Q: What does DFT (PBEsol) give for substitutional W on the Mo site (W_Mo) in Co3MoRu4 (Cmm2) (1 out of 4)?
A: The density of states within about 0.4 eV of the Fermi level is 1.139 states/eV per atom, the spin polarisation near the Fermi level is 0.39 %, the net spin moment of the cell is 6.32 μB and the largest spin moment on one atom is 0.636 μB.

Q: What does r²SCAN+rVV10 give for substitutional Sb on the Pb site (Sb_Pb) (site 3 of 5) in Pb5S2SnTe4 (Pm) (1 out of 10)?
A: The substitution energy is 1.61 eV.